a free pair of neutral hydrogen and magnesium atoms (lowest electronic state found, classical scattering, repulsive part of the potential, vs. center-of-mass energy) was studied in scalar-relativistic LDA (remark: not checked against measurements), where its momentum-transport cross section for collisions at 100 eV equals 0.558 Å², its momentum-transport cross section for collisions at 300 eV equals 0.204 Å² and its momentum-transport cross section for collisions at 1000 eV equals 0.0578 Å².
a free pair of neutral silver and iridium atoms (lowest electronic state found, classical scattering, repulsive part of the potential, vs. center-of-mass energy) was studied in scalar-relativistic r2SCAN (remark: not checked against measurements), where its momentum-transport cross section for collisions at 100 eV equals 5.29 Å², its momentum-transport cross section for collisions at 300 eV equals 3.48 Å², its momentum-transport cross section for collisions at 1000 eV equals 2.05 Å² and its momentum-transport cross section for collisions at 3000 eV equals 1.17 Å².
a free pair of neutral magnesium and chlorine atoms (lowest electronic state found, classical scattering, repulsive part of the potential, vs. center-of-mass energy) was studied in scalar-relativistic PBE0 (remark: not checked against measurements), where its momentum-transport cross section for collisions at 100 eV equals 2.86 Å², its momentum-transport cross section for collisions at 300 eV equals 1.49 Å², its momentum-transport cross section for collisions at 1000 eV equals 0.686 Å² and its momentum-transport cross section for collisions at 3000 eV equals 0.275 Å².
Within scalar-relativistic MP2, a free pair of neutral chlorine and germanium atoms (lowest electronic state found, classical scattering, repulsive part of the potential, vs. center-of-mass energy) (remark: not checked against measurements) is found to have a momentum-transport cross section for collisions at 100 eV of 3.52 Å², a momentum-transport cross section for collisions at 300 eV of 2.03 Å² and a momentum-transport cross section for collisions at 1000 eV of 1.03 Å².
Within scalar-relativistic ωB97M-V, an isolated pair of neutral V and Pd atoms (lowest electronic state found, classical scattering by the repulsive part of the potential, by centre-of-mass energy) (remark: not checked against measurements) is found to have a momentum-transport cross section for collisions at 100 eV of 3.80 Å², a momentum-transport cross section for collisions at 300 eV of 2.42 Å², a momentum-transport cross section for collisions at 1000 eV of 1.37 Å² and a momentum-transport cross section for collisions at 3000 eV of 0.713 Å².
Within scalar-relativistic CCSD(T), a free pair of neutral silicon and argon atoms (lowest electronic state found, classical scattering, repulsive part of the potential, vs. center-of-mass energy) (remark: not checked against measurements) is found to have a momentum-transport cross section for collisions at 100 eV of 3.36 Å², a momentum-transport cross section for collisions at 300 eV of 1.77 Å², a momentum-transport cross section for collisions at 1000 eV of 0.766 Å² and a momentum-transport cross section for collisions at 3000 eV of 0.323 Å².
a free pair of neutral nitrogen and sulfur atoms (lowest electronic state found, classical scattering, repulsive part of the potential, vs. center-of-mass energy) was studied in scalar-relativistic CCSD(T) (remark: not checked against measurements), where its momentum-transport cross section for collisions at 100 eV equals 2.00 Å², its momentum-transport cross section for collisions at 300 eV equals 1.10 Å², its momentum-transport cross section for collisions at 1000 eV equals 0.446 Å² and its momentum-transport cross section for collisions at 3000 eV equals 0.174 Å².
a free pair of neutral krypton and lanthanum atoms (lowest electronic state found, classical scattering, repulsive part of the potential, vs. center-of-mass energy) was studied in scalar-relativistic MP2 (remark: not checked against measurements; less sure, as one determinant describes the pair poorly), where its momentum-transport cross section for collisions at 100 eV equals 5.91 Å², its momentum-transport cross section for collisions at 300 eV equals 3.54 Å², its momentum-transport cross section for collisions at 1000 eV equals 1.87 Å² and its momentum-transport cross section for collisions at 3000 eV equals 0.980 Å².
Within scalar-relativistic CCSD(T), an isolated pair of neutral Tc and Cs atoms (lowest electronic state found, classical scattering by the repulsive part of the potential, by centre-of-mass energy) (remark: not checked against measurements) is found to have a momentum-transport cross section for collisions at 100 eV of 5.55 Å², a momentum-transport cross section for collisions at 300 eV of 3.57 Å², a momentum-transport cross section for collisions at 1000 eV of 1.98 Å² and a momentum-transport cross section for collisions at 3000 eV of 1.07 Å².
Within scalar-relativistic CCSD(T), a free pair of neutral nickel and osmium atoms (lowest electronic state found, classical scattering, repulsive part of the potential, vs. center-of-mass energy) (remark: not checked against measurements; less sure, as one determinant describes the pair poorly) is found to have a momentum-transport cross section for collisions at 100 eV of 4.08 Å².
a free pair of neutral silicon and iron atoms (lowest electronic state found, classical scattering, repulsive part of the potential, vs. center-of-mass energy) was studied in scalar-relativistic r2SCAN (remark: not checked against measurements), where its momentum-transport cross section for collisions at 100 eV equals 2.87 Å², its momentum-transport cross section for collisions at 300 eV equals 1.74 Å², its momentum-transport cross section for collisions at 1000 eV equals 0.840 Å² and its momentum-transport cross section for collisions at 3000 eV equals 0.383 Å².
Within scalar-relativistic ωB97M-V, a free pair of neutral helium and nickel atoms (lowest electronic state found, classical scattering, repulsive part of the potential, vs. center-of-mass energy) (remark: not checked against measurements) is found to have a momentum-transport cross section for collisions at 100 eV of 1.11 Å², a momentum-transport cross section for collisions at 300 eV of 0.546 Å², a momentum-transport cross section for collisions at 1000 eV of 0.222 Å² and a momentum-transport cross section for collisions at 3000 eV of 0.0792 Å².
Within scalar-relativistic CCSD(T), an isolated pair of neutral Cu and Ge atoms (lowest electronic state found, classical scattering by the repulsive part of the potential, by centre-of-mass energy) (remark: not checked against measurements) is found to have a momentum-transport cross section for collisions at 100 eV of 3.56 Å², a momentum-transport cross section for collisions at 300 eV of 2.30 Å² and a momentum-transport cross section for collisions at 1000 eV of 1.25 Å².
Within scalar-relativistic LDA, a free pair of neutral molybdenum and antimony atoms (lowest electronic state found, classical scattering, repulsive part of the potential, vs. center-of-mass energy) (remark: not checked against measurements) is found to have a momentum-transport cross section for collisions at 100 eV of 5.38 Å², a momentum-transport cross section for collisions at 300 eV of 3.39 Å², a momentum-transport cross section for collisions at 1000 eV of 1.88 Å² and a momentum-transport cross section for collisions at 3000 eV of 1.02 Å².
Within scalar-relativistic LDA, a free pair of neutral gallium and mercury atoms (lowest electronic state found, classical scattering, repulsive part of the potential, vs. center-of-mass energy) (remark: not checked against measurements) is found to have a momentum-transport cross section for collisions at 100 eV of 4.78 Å², a momentum-transport cross section for collisions at 300 eV of 3.11 Å², a momentum-transport cross section for collisions at 1000 eV of 1.74 Å² and a momentum-transport cross section for collisions at 3000 eV of 0.970 Å².
a free pair of neutral vanadium and rhodium atoms (lowest electronic state found, classical scattering, repulsive part of the potential, vs. center-of-mass energy) was studied in scalar-relativistic LDA (remark: not checked against measurements), where its momentum-transport cross section for collisions at 100 eV equals 3.58 Å², its momentum-transport cross section for collisions at 300 eV equals 2.35 Å², its momentum-transport cross section for collisions at 1000 eV equals 1.35 Å² and its momentum-transport cross section for collisions at 3000 eV equals 0.702 Å².
Within scalar-relativistic PBE0, an isolated pair of neutral S and In atoms (lowest electronic state found, classical scattering by the repulsive part of the potential, by centre-of-mass energy) (remark: not checked against measurements) is found to have a momentum-transport cross section for collisions at 100 eV of 4.00 Å², a momentum-transport cross section for collisions at 300 eV of 2.43 Å² and a momentum-transport cross section for collisions at 1000 eV of 1.29 Å².
an isolated pair of neutral Nb and Au atoms (lowest electronic state found, classical scattering by the repulsive part of the potential, by centre-of-mass energy) was studied in scalar-relativistic PBE0 (remark: not checked against measurements), where its momentum-transport cross section for collisions at 100 eV equals 5.15 Å², its momentum-transport cross section for collisions at 300 eV equals 3.40 Å², its momentum-transport cross section for collisions at 1000 eV equals 2.01 Å² and its momentum-transport cross section for collisions at 3000 eV equals 1.12 Å².
Within scalar-relativistic ωB97M-V, a free pair of neutral chromium and germanium atoms (lowest electronic state found, classical scattering, repulsive part of the potential, vs. center-of-mass energy) (remark: not checked against measurements) is found to have a momentum-transport cross section for collisions at 100 eV of 3.68 Å², a momentum-transport cross section for collisions at 300 eV of 2.24 Å², a momentum-transport cross section for collisions at 1000 eV of 1.14 Å² and a momentum-transport cross section for collisions at 3000 eV of 0.580 Å².
a free pair of neutral helium and xenon atoms (lowest electronic state found, classical scattering, repulsive part of the potential, vs. center-of-mass energy) was studied in scalar-relativistic MP2 (remark: the same calculation in r2SCAN missed its lab check on noble gases' repulsion below 80 eV), where its momentum-transport cross section for collisions at 100 eV equals 2.05 Å², its momentum-transport cross section for collisions at 300 eV equals 1.00 Å², its momentum-transport cross section for collisions at 1000 eV equals 0.388 Å² and its momentum-transport cross section for collisions at 3000 eV equals 0.144 Å².
a free pair of neutral phosphorus and strontium atoms (lowest electronic state found, classical scattering, repulsive part of the potential, vs. center-of-mass energy) was studied in scalar-relativistic CCSD(T) (remark: not checked against measurements), where its momentum-transport cross section for collisions at 100 eV equals 4.06 Å², its momentum-transport cross section for collisions at 300 eV equals 2.36 Å², its momentum-transport cross section for collisions at 1000 eV equals 1.11 Å² and its momentum-transport cross section for collisions at 3000 eV equals 0.522 Å².
an isolated pair of neutral Mg and Sc atoms (lowest electronic state found, classical scattering by the repulsive part of the potential, by centre-of-mass energy) was studied in scalar-relativistic CCSD(T) (remark: not checked against measurements; less sure, as one determinant describes the pair poorly), where its momentum-transport cross section for collisions at 100 eV equals 3.19 Å², its momentum-transport cross section for collisions at 300 eV equals 1.63 Å², its momentum-transport cross section for collisions at 1000 eV equals 0.725 Å² and its momentum-transport cross section for collisions at 3000 eV equals 0.313 Å².
Within scalar-relativistic MP2, a free pair of neutral chlorine and calcium atoms (lowest electronic state found, classical scattering, repulsive part of the potential, vs. center-of-mass energy) (remark: not checked against measurements; less sure, as one determinant describes the pair poorly) is found to have a momentum-transport cross section for collisions at 1000 eV of 0.901 Å² and a momentum-transport cross section for collisions at 3000 eV of 0.391 Å².
a free pair of neutral nitrogen and oxygen atoms (lowest electronic state found, classical scattering, repulsive part of the potential, vs. center-of-mass energy) was studied in scalar-relativistic Hartree-Fock (remark: not checked against measurements), where its momentum-transport cross section for collisions at 100 eV equals 1.15 Å², its momentum-transport cross section for collisions at 300 eV equals 0.660 Å², its momentum-transport cross section for collisions at 1000 eV equals 0.265 Å² and its momentum-transport cross section for collisions at 3000 eV equals 0.0884 Å².
an isolated pair of neutral I and Xe atoms (lowest electronic state found, classical scattering by the repulsive part of the potential, by centre-of-mass energy) was studied in scalar-relativistic CCSD(T) (remark: not checked against measurements), where its momentum-transport cross section for collisions at 100 eV equals 6.63 Å² and its momentum-transport cross section for collisions at 300 eV equals 4.04 Å².
a free pair of neutral carbon and cesium atoms (lowest electronic state found, classical scattering, repulsive part of the potential, vs. center-of-mass energy) was studied in scalar-relativistic ωB97M-V (remark: not checked against measurements), where its momentum-transport cross section for collisions at 100 eV equals 3.15 Å², its momentum-transport cross section for collisions at 300 eV equals 1.76 Å², its momentum-transport cross section for collisions at 1000 eV equals 0.813 Å² and its momentum-transport cross section for collisions at 3000 eV equals 0.351 Å².
a free pair of neutral calcium and tin atoms (lowest electronic state found, classical scattering, repulsive part of the potential, vs. center-of-mass energy) was studied in scalar-relativistic Hartree-Fock (remark: not checked against measurements), where its momentum-transport cross section for collisions at 100 eV equals 4.86 Å², its momentum-transport cross section for collisions at 300 eV equals 2.80 Å², its momentum-transport cross section for collisions at 1000 eV equals 1.43 Å² and its momentum-transport cross section for collisions at 3000 eV equals 0.710 Å².
a free pair of neutral sulfur and strontium atoms (lowest electronic state found, classical scattering, repulsive part of the potential, vs. center-of-mass energy) was studied in scalar-relativistic r2SCAN (remark: not checked against measurements), where its momentum-transport cross section for collisions at 100 eV equals 4.09 Å², its momentum-transport cross section for collisions at 300 eV equals 2.40 Å², its momentum-transport cross section for collisions at 1000 eV equals 1.14 Å² and its momentum-transport cross section for collisions at 3000 eV equals 0.542 Å².
Within scalar-relativistic LDA, a free pair of neutral silver and platinum atoms (lowest electronic state found, classical scattering, repulsive part of the potential, vs. center-of-mass energy) (remark: not checked against measurements) is found to have a momentum-transport cross section for collisions at 100 eV of 5.35 Å², a momentum-transport cross section for collisions at 300 eV of 3.54 Å², a momentum-transport cross section for collisions at 1000 eV of 2.07 Å² and a momentum-transport cross section for collisions at 3000 eV of 1.18 Å².
Within scalar-relativistic MP2, a free pair of neutral manganese and rhodium atoms (lowest electronic state found, classical scattering, repulsive part of the potential, vs. center-of-mass energy) (remark: not checked against measurements; less sure, as one determinant describes the pair poorly; far from CCSD(T), as second order isn't enough) is found to have a momentum-transport cross section for collisions at 100 eV of 3.64 Å², a momentum-transport cross section for collisions at 300 eV of 2.38 Å², a momentum-transport cross section for collisions at 1000 eV of 1.37 Å² and a momentum-transport cross section for collisions at 3000 eV of 0.728 Å².
a free pair of neutral hydrogen and zinc atoms (lowest electronic state found, classical scattering, repulsive part of the potential, vs. center-of-mass energy) was studied in scalar-relativistic CCSD(T) (remark: not checked against measurements), where its momentum-transport cross section for collisions at 100 eV equals 0.763 Å², its momentum-transport cross section for collisions at 300 eV equals 0.349 Å², its momentum-transport cross section for collisions at 1000 eV equals 0.127 Å² and its momentum-transport cross section for collisions at 3000 eV equals 0.0391 Å².
a free pair of neutral yttrium and tellurium atoms (lowest electronic state found, classical scattering, repulsive part of the potential, vs. center-of-mass energy) was studied in scalar-relativistic Hartree-Fock (remark: not checked against measurements), where its momentum-transport cross section for collisions at 100 eV equals 5.83 Å², its momentum-transport cross section for collisions at 300 eV equals 3.52 Å², its momentum-transport cross section for collisions at 1000 eV equals 1.90 Å² and its momentum-transport cross section for collisions at 3000 eV equals 1.01 Å².